With LAK on r2SCAN geometries, we obtain for an O atom (bonded to 1 In, 1 Ga and 2 Zn at 2.03 to 2.12 Å) in amorphous InGaZnO4 (defect-free, quenched sample 2) (remark: such values missed their lab check; a learned potential made the glass) a C_Q(¹⁷O) of -2.00 MHz.